First-principles data

a polar o-phase (Pca21) Hf0.5Zr0.5O2 (010) film with 6 layers of metal ions and vacuum on both sides (polar axis along c, alternating Hf and Zr planes, 2 HCl adsorbed per 27 Å² surface cell on each side) was studied in r²SCAN+rVV10 (remark: not checked against measurements), where its surface stress f along the 5.06 Å cell axis (f > 0 for tension) equals -1.81 N/m, its surface stress perpendicular to the 5.06 Å cell edge (tensile positive) equals -2.15 N/m and its unsigned shear surface stress along the cell's 5.06 Å side equals 0.13 N/m.

Within r²SCAN+rVV10, a polar o-phase (Pca21) ZrO2 (101) film with 4 layers of metal ions and vacuum on both sides (polar along c, each face carrying 3 H2O per 37 Å² cell, with 1 H⁺ fewer on the positive face and 1 more on the negative face) (remark: not checked against measurements) is found to have a surface stress f along the 5.06 Å cell axis (f > 0 for tension) of 0.64 N/m, a surface stress perpendicular to the 5.06 Å cell edge (tensile positive) of 0.89 N/m and an unsigned shear surface stress along the cell's 5.06 Å side of 0.71 N/m.